First-principles data

Ta4AuC2Sb in #187 by PBEsol → E_f -0.43 eV per atom
Hf2TiS2Se4 in #156 by MACE-MPA-0 (machine-learned potential) (remark: doubtful: it includes the strain energy of another functional's geometry) → E_f -1.33 eV per atom
Ca2Pb3O8 (calcium lead oxide) in #12 by PBEsol → E_f -1.65 eV per atom
Sn2PbSi5 (tin lead silicide) in #35 by PBEsol → E_f 0.23 eV per atom
Zr4Ag3Pd5Sn4 in P-43m by LDA (remark: doubtful: it includes the strain energy of another functional's geometry) → E_f -0.53 eV per atom
AgSb2F12 in #2 by HSE06+D3(BJ) → E_f -2.03 eV per atom
CdSc2O4 (cadmium scandium oxide) in #111 by PBEsol → E_f -2.61 eV per atom
La10Ag8ZnPt in I4/mmm by r²SCAN → E_f -0.36 eV per atom